Simulation summary

We ran DFT-PBEsol on the (11-20) surface of wurtzite InAs (P63mc) (12.9 Å film) and found that its electron affinity is 4.27 eV. In the lab, InAs (F-43m) shows an electron affinity of 4.9 eV (300 K). When the (010) surface of Al6P2As3Sb (Cm) (6.1 Å film) is calculated with DFT-PBE, the electron affinity is 4.45 eV.